Calculations on an In atom (bonded to 5 O; 3.99 Å from the defect) at interstitial H (charge +1; as a hydroxyl; nearest metals Ga at 2.4 Å, Zn at 2.4 Å, Zn at 2.5 Å, Zn at 2.8 Å and Ga at 2.9 Å) in amorphous InGaZnO4 with r2SCAN meta-GGA (remark: not checked against measurements; a learned potential made the glass; without the cell's charged background, about 0.2 eV higher per unit of positive charge; with the core hole its sign may differ) yield an initial-state In 1s binding-energy shift (relative to its element's mean in the defect-free film) of -0.17 eV and an initial-state In 1s binding-energy shift (relative to the same atom without the defect) of -0.02 eV.